Calculated properties

When LaYSbO4I (I4/mmm) is calculated with HSE06 hybrid DFT, the LaY$_2$O$_4$I–LaSb$_2$O$_4$I mixing energy (P4/mmm endmembers as reference) is -52.49 meV/atom.